First-principles data

complex of one oxygen vacancy and 2 hydrogen atoms near the interface of orthorhombic-phase Hf0.5Zr0.5O2(100) on amorphous Al2O3, 0.0 Å into the amorphous Al2O3 from interface 1; r2SCAN (remark: one site in one model; the same calculation in HSE06 missed its lab check); transition level above valence band of orthorhombic Hf0.5Zr0.5O2 (+2/0): 3.22 eV